F_O in amorphous In-Zn oxide (In:Zn = 1:5), E_F at CBM, vs. ½F2 and ½O2, original O-site coordination: 1 Zn (1.98 Å) + 2 In (2.09, 2.10 Å) / DFT-r2SCAN (remark: a learned potential made the glass; not checked against measurements; one site in one model) / defect formation energy, q = +1 -1.91 eV
Na/B co-substituted wurtzite ZnO with cation-site fractions of 4.17% Na and 4.17% B, 0 GPa, Zn44Na2B2O48 quasirandom supercell, single configuration / DFT-PBEsol (remark: the same calculation in r2SCAN+rVV10 missed its lab check) / ε_∞,⊥ 4.97 / ε_∞ parallel to c 5.01
neutral H atom interacting with a neutral As atom in vacuum, lowest-energy state found, with respect to the isolated atoms / scalar-relativistic PBE0 (remark: not checked against measurements) / interaction energy at a separation of 0.25 Å 430.8 eV / interaction energy at a separation of 0.3 Å 281.0 eV / interaction energy at a separation of 0.35 Å 192.9 eV / interaction energy at a separation of 0.4 Å 138.3 eV / interaction energy at a separation of 0.45 Å 102.5 eV / interaction energy at a separation of 0.5 Å 77.70 eV
amorphous InGaZnO4 generated with a cooling rate of 270 K/ps, Zn atom (neighbours O at 1.93, 2.03 and 2.06 Å; H at 1.72 Å; nearest metal Ga at 2.78 Å; 1.72 Å from the defect) at an O vacancy holding one H (charge -1; as H on metal; the missing O was bonded to 2 In and 2 Zn; nearest metals Zn at 1.9 Å, In at 2.0 Å, In at 2.5 Å, Zn at 2.8 Å and In at 3.5 Å) / DFT-r2SCAN (remark: such values missed their lab check; a learned potential made the glass; metals trap two of the electrons, and in HSE06 such forms are almost never as stable as charge +1; includes a lasting rearrangement of the glass) / electric quadrupole interaction constant C_Q(⁶⁷Zn) -19.6 MHz / asymmetry η_Q of the quadrupole coupling tensor 0.73
interstitial H near the interface of amorphous Al2O3 on amorphous InGa3Zn2O8, 0.6 Å into the amorphous InGa3Zn2O8 from interface 1, bonded to 1 O at charge +1, bonded to 1 Ga + 1 Zn at charge -1 / TASK (remark: one site in one model; the H stays a proton, with its electrons on the stack's own atoms; not converged with the cell's size; its depth differs with its charge; the same calculation in HSE06 missed its lab check) / effective U for charge state 0 -4.16 eV
amorphous In-Ga-Zn oxide (In:Ga:Zn = 5:1:6), O atom (bonded to 1 In and 2 Zn; 3.68 Å from the defect) at interstitial H (charge +1; as a hydroxyl; nearest metals Zn at 2.5 Å, In at 2.6 Å, In at 2.7 Å, In at 3.1 Å and Ga at 3.2 Å) / LAK on r2SCAN geometries (remark: such values missed their lab check; a learned potential made the glass) / ¹⁷O quadrupolar coupling constant C_Q 4.35 MHz
C-adsorbed CuAl2(100) (θ phase, Al-terminated, one adatom per supercell), termination with the outermost layer 1.09 Å above the (Al) layer beneath it, 115 Å² surface supercell / LAK + Boltzmann transport (remark: the same calculation in r2SCAN missed its lab check on pure metals; the bare face reconstructs in this cell; includes a change of the whole surface's reconstruction) / fraction of drift momentum lost in surface scattering, 1 - p (0 if specular) 0.684 / excess resistivity × film thickness per surface, thick-film limit, mean over current directions 10.17 μΩ cm nm / thickness-normalized surface resistivity contribution, Δρ·t per surface, thick film, [001] current direction 8.56 μΩ cm nm / thickness-normalized surface resistivity contribution, Δρ·t per surface, thick film, [010] current direction 11.78 μΩ cm nm / per-defect diffuse scattering cross section 23.2 Å² / rise in ρd above the clean-surface value, normalised to one defect per nm² 3.46 μΩ cm nm
gaseous AlMe2(OH), name: hydroxodimethylaluminium / ωB97X-D3(BJ) / zero-point energy 2.314 eV
Ru(0001) whose terrace holds 4.0 Cl atoms per nm², etch step *RuO3 + *Cl → RuO3Cl(g) (the Ru is an adatom, and takes Cl from the terrace), 1.01 nm² surface cell / r2SCAN+rVV10 (remark: a structure isn't fully relaxed) / zero-point-energy contribution to the activation barrier -0.05 eV
trimethylsilylated α-cristobalite SiO2(101) with 2.4 OSiMe3 and 2.4 OH per nm², etch step (*O)Si(CH3)3 + HBr(g) → (*O)SiBr(CH3)2 + CH4(g) (HBr replacing CH3), 1.63 nm² surface cell / r2SCAN+rVV10 (remark: not checked against measurements) / reactant adsorption energy before reaction (negative means binding) -0.34 eV / net reaction energy including product desorption, relative to the separated reactants -1.12 eV / overall reaction energy at the most favorable site found, separated reactants to separated products -1.25 eV / ΔE_rxn (separated reactants → adsorbed products, before desorption) -1.34 eV / energy change on desorption of the gaseous product 0.21 eV
interstitial H near the interface of Al2O3 on As-terminated In0.5Ga0.5As(001), 0.3 Å into the amorphous Al2O3 from interface 2, the lower As-terminated (001) face of In0.5Ga0.5As against Al2O3, bonded to 1 O at charge +1, bonded to 2 Al at charge -1 / DFT-r2SCAN (remark: one site in one model; a metastable level in HSE06; includes a wider rearrangement of the stack; the H stays a proton, with its electrons on the stack's own atoms; its depth differs with its charge; the same calculation in HSE06 missed its lab check) / E_t − E_v (0/-1), In0.5Ga0.5As 0.00 eV
reaction Ti(CH3CH(CH3)O)4(NH3)* → Ti(CH3CH(CH3)OH)(CH3CH(CH3)O)3(NH2)* on N/Ti-terminated TiN(100) / rev-vdW-DF2 (remark: this method missed its lab check; only an estimate, as no saddle converged) / forward activation barrier from the adsorbed reactant 1.34 eV
single Ir atom adsorbed on the pristine β-Mo2N(001) surface, unreacted with the surface / RPBE (remark: the same calculation in r2SCAN+rVV10 missed its lab check; rests on an intact structure that is metastable against reacting with the surface) / atomic binding energy to the surface, referenced to the atom in vacuum (positive if bound) 5.66 eV
gas-phase ion-pair formation e⁻ + Hdmamp → CH3C(CH2)(CH3)OH⁺ (rearranged) + NMe2⁻ + e⁻, parent molecule: 1-dimethylamino-2-methyl-2-propanol / r2SCAN-D4//ωB97X-D3(BJ) (remark: not checked against measurements) / thermodynamic threshold (T = 0 K) 8.44 eV
6-atom Pt cluster adsorbed on Si(111) whose top Si atoms each carry one CH3, most stable configuration found, no reaction with the surface / rev-vdW-DF2 (remark: the same calculation in r2SCAN+rVV10 missed its lab check; a larger cell may hold a lower, longer shape; rests on an intact structure that is metastable against reacting with the surface; the program warned about an electronic state) / mean adsorption energy per atom relative to free atoms (positive = exothermic) 3.52 eV
gas-phase dissociation Hhfac⁻ → CF3C(OH)CHCO⁻ (rearranged) + CF3, parent molecule: hexafluoroacetylacetone (enol) / ωB97M-V//ωB97X-D3(BJ) (remark: not checked against measurements) / dissociation energy (T = 0 K) 1.92 eV
cleavage of hydrogen from surface-bound CH3NH, with CH3N and H both staying adsorbed, on Al3Ta(110) terminated by aluminum / rev-vdW-DF2 (remark: not checked against measurements) / surface reaction energy ΔE, each adsorbate in its own cell 0.35 eV
bare Co(0001), HfCl4 adsorbed, 0.84 nm² cell, gas at 10 Pa / transition-state theory on rev-vdW-DF2//r2SCAN+rVV10 (remark: this method missed its lab check on desorption) / base-10 logarithm of the equilibrium fractional coverage of the intact adsorbate at 250 °C, without reactions 0.0
SiH3F adsorbed on Si-terminated CoSi2(111) / detailed balance with unit sticking on r2SCAN+rVV10//rev-vdW-DF2 (remark: the same calculation in rev-vdW-DF2 missed its lab check on binding energies) / log10 k_des(200 °C) in s⁻¹ 12.5 / log10 k_des(300 °C) in s⁻¹ 12.7 / log10 k_des(400 °C) in s⁻¹ 12.9
Al–Ce co-doped polar o-phase ZrO2 (Pca2_1) with Al on 6.25% and Ce on 3.12% of cation sites, compensated by vacancies on 1.56% of O sites, σ = 0, Zr29Al2CeO63 SQS (one configuration), lowest path found for P reversal of 32 f.u., no constraint on the path / DFT (LDA) (remark: not checked against measurements) / polarisation switching barrier 18.5 meV per formula unit
Al(CH3)3Br adsorbed on Al-terminated γ-TiAl(110) / rev-vdW-DF2 / Bader charge on the adsorbate (net) -0.87 e / ΔΦ upon adsorption (1 adsorbate per 1.37 nm²) 0.46 eV / top harmonic vibrational frequency of the adsorbed species 3077 cm⁻¹
third intermediate in the aqueous cleavage of the Si-O bond of SiF3-OAs(OH)2 (a cluster model of arsenic-doped oxide) by H3PO4, 3 further explicit waters, etchant at 1 mol/L, associative path; at this point: adduct / B3LYP-D4/C-PCM / r(Si–O_leaving) 1.865 angstrom
reaction Ta((CH3)3CN)(N(CH3)2)2(NH3)* → Ta((CH3)3CN)(N(CH3)2)(NH3)* + N(CH3)2* on N-terminated ε-TaN(10-11) / rev-vdW-DF2 (remark: this method missed its lab check; the barrier may be too low, as DFT didn't follow the whole path) / forward activation barrier from the adsorbed reactant 0.67 eV
an O vacancy near the interface of amorphous SiO2 on amorphous InGaZnO4, 3.2 Å into the amorphous SiO2 from interface 1, at a site bonded to 2 Si / DFT-HSE06 (remark: one site in one model; a metastable level; this method missed its lab check) / thermodynamic charge-state transition energy (+1/0) measured from the valence band top of amorphous InGaZnO4 1.06 eV / depth of the (+1/0) defect level below the conduction band edge of amorphous InGaZnO4 1.56 eV / thermodynamic charge-state transition energy (+1/0) measured from the valence band top of amorphous SiO2 1.65 eV / depth of the (+1/0) defect level below the conduction band edge of amorphous SiO2 5.82 eV
hydroxylated monoclinic ZrO2(-111) surface (4.5 bridging OH/nm²), C atom (in C5H7O2; bonded to O and 2 C; one of 2 alike) of reacted acetylacetone (enol) (split into C5H7O2 (on Zr) and H (on O)), at a coverage of 0.75/nm² / r2SCAN on r2SCAN+rVV10 geometries (remark: other products may be lower; less sure, as electrons probably drifted into a level that the hole pulls down) / Bader charge of C with the core hole (hole charge included) -0.35 e / number of electrons gained by the adsorbate on core-hole formation from Bader analysis, which overestimates the charge transfer 0.23
cubic Mg (space group Im-3m), structure optimized with r2SCAN / PBEsol + Boltzmann transport with a constant mean free path (remark: not checked against measurements; the lattice has imaginary phonons at 295 K in one or more functionals) / transverse orbital magnetoresistance Δρ/ρ at Bλ = 100 T nm (averaged over three axes) 1.2 % / transverse orbital magnetoresistance Δρ/ρ at Bλ = 1000 T nm (averaged over three axes) 35 % / orbital LMR at B × MFP = 100 T nm (mean of three axes) 0.82 % / orbital LMR at B × MFP = 1000 T nm (mean of three axes) 23 %
zinc-blende GaAs (space group F-43m), B on Ga's site next to interstitial H, in its lowest form at each charge / DD-r2SCAN / min eig(P_ij), elastic dipole tensor, q = -1, E_F − E_VBM = 0 (positive for expansion) -8.9 eV / intermediate principal component of the defect elastic dipole in charge state -1, Fermi energy at the valence-band maximum, positive for a defect that expands the host -8.9 eV / largest principal value of the elastic dipole tensor in charge state -1 with the Fermi level at the VBM (positive for lattice expansion) 1.0 eV
β-Si3N4, tantalum on the silicon site (TaSi), q = +1, without phonon-carrier scattering, orientational average / PBEsol (partly with r2SCAN force constants) + T-matrix and Boltzmann transport (remark: the same calculation in r2SCAN missed its lab check on dopants that give free carriers; the defect's scattering is probably a little low; rough, as it's largely extrapolated to long waves; this method makes the pure crystal's conductivity far too high) / κ_ph (T = 300 K, n_def = 1 × 10²¹ cm⁻³) 15.0 W/(m K)
gas-phase ion-pair formation e⁻ + Ge(O)Me → GeO⁻ + CH3⁺ + e⁻ / r2SCAN-D4//ωB97X-D3(BJ) (remark: not checked against measurements) / thermodynamic threshold (T = 0 K) 10.38 eV
amorphous oxide of In and Zn in the atomic ratio 1:3, Zn atom (bonded to 4 O; 2.58 Å from the defect) at an O vacancy (charge +2; the missing O was bonded to 2 In and 2 Zn; nearest metals In at 2.1 Å, Zn at 2.6 Å, Zn at 2.6 Å, In at 2.7 Å and Zn at 3.2 Å) / DFT-r2SCAN (remark: not checked against measurements; a learned potential made the glass; includes a lasting rearrangement of the glass; without the cell's charged background, about 0.2 eV higher per unit of positive charge; with the core hole its sign may differ) / initial-state Zn 1s core-level binding energy shift relative to the Zn average in the defect-free film 0.10 eV / defect-induced initial-state shift in the Zn 1s binding energy of the same atom 0.36 eV
the aqueous cleavage of the Si-N bond of Si(NHSiH3)3-NH2 (a cluster model of silicon nitride) by OH⁻ with N(CH3)4⁺, 3 further explicit waters, etchant at 1 mol/L, its parts already together, associative path / ωB97M-V/C-PCM//B3LYP-D4 (remark: this method missed its lab check; the change with temperature is unreliable; ωB97M-V's Si-N barriers are far below those from measured etch rates) / log10 k (Eyring, per bond, k in s⁻¹, 80 °C, 1 M preassociated etchant) 3.2
gaseous CuCl(OH), name: chloro(hydroxo)copper / binary-encounter-Bethe (BEB) theory on Hartree-Fock orbitals with an ωB97M-V threshold (remark: not checked against measurements; Hartree-Fock's electronic state may differ from DFT's) / total ionisation cross section σ_ion for 100 eV electrons 7.81 Å² / total ionisation cross section σ_ion for 200 eV electrons 6.61 Å² / total ionisation cross section σ_ion for 500 eV electrons 4.21 Å² / total ionisation cross section σ_ion for 1000 eV electrons 2.67 Å²